Simulation summary

Calculations on SiGeS2 in Cm, #8 with r2SCAN+D3(BJ) yield a volume per atom of 23 Å^3/atom.

With r2SCAN+D3(BJ)-ATM, we obtain for Y2ZnTiO6 in R-3, #148 a volume per atom of 11 Å^3/atom.

With PET-OMat-S (machine-learned potential), we obtain for Sc2SnSe4 in C2/m, #12 a volume per atom of 27 Å^3/atom.

Calculations on HfNb2 in Cmmm, #65 with MS1 yield a volume per atom of 19 Å^3/atom.

With PBEsol, we obtain for In2SnTe3S2 in P1, #1 a volume per atom of 36 Å^3/atom.

Calculations on Ca2LaTaO6 in R-3, #148 (pressure: 20 GPa) with r2SCAN yield a volume per atom of 13 Å^3/atom.

Calculations on In7PAs6 in R3m, #160 with HISS yield a volume per atom of 27 Å^3/atom.

With PBEsol, we obtain for ZrNiP in P-6m2, #187 a volume per atom of 14 Å^3/atom.

With HSE06, we obtain for Cd3HgSe2Te2 in P3m1 a volume per atom of 32 Å^3/atom.

Calculations on Cs2MgSnTe4 in I-42m, #121 with r2SCAN yield a volume per atom of 40 Å^3/atom.

Calculations on Ti2NiAg in P4mm, #99 with PBEsol yield a volume per atom of 15 Å^3/atom.

Calculations on CaMoN2 in P6_3/mmc, #194 with PBEsol yield a volume per atom of 11 Å^3/atom.